B32 LiCd: calculated and measured properties

Lattice constant a
- calculated, PBE: 6.718 Å
- calculated, PBEsol: 6.598 Å
- experiment: 6.69 Å (NaTl type)

Melting point
- calculated, PBEsol: 753.1 K
- experiment: 822 K

Thermal expansion at 300 K
- calculated, PBEsol: 25.9 10⁻⁶/K
- calculated, PET-OMAD-S (machine-learned potential): 26.54 10⁻⁶/K
- experiment: 38 10⁻⁶/K (293 K)